Q: What does r²SCAN+U give for CrRhO3 (R-3)?
A: The formation energy is -1.64 eV atom⁻¹.

Q: What does PBEsol give for CaSc2O3F (Cmcm)?
A: The mean atomic volume is 11.9 Å3/atom.

Q: What does r²SCAN give for KTi6Sb8 (#191)?
A: The formation energy is -0.50 eV atom⁻¹.

Q: What does r²SCAN give for InGa3S4 (R3m) (no spin)?
A: The formation energy is -0.74 eV atom⁻¹.

Q: What does r²SCANh give for Be11PtSe12 (#53)?
A: The calculated min. direct gap is 0.42 eV, the ρ is 4.81 g/cm^3 and the formation energy with respect to competing phases is 214 meV/atom.

Q: What does r²SCAN give for Ni17CuSn4Te2Se2 (#99) (remark: the magnetic order is undecided)?
A: The magnetization M is 0.02 μ_B/atom.

Q: What does r²SCAN give for TiNi15Cu14H16 (#75)?
A: The ρ is 8.32 g/cm^3, the formation energy with respect to competing phases is 28 meV/atom, the E_coh is 3.64 eV atom⁻¹ and the DOS at the Fermi level is 0.32 per eV per atom.

Q: What does r²SCAN give for Y3Pd15Bi2 (#194) (spin-unpolarized)?
A: The calculated band gap Eg is 0.00 eV.